Computed values

BEEF-vdW, on RPBE's structures predicts that the (010) facet of TaPt3 intermetallic (space group Pmmn) (slab: large) has an adsorption energy of C by BEEF-vdW of 2.49 eV, an adsorption energy of O by BEEF-vdW of -0.81 eV and an adsorption energy of C less that of O by BEEF-vdW of 3.31 eV.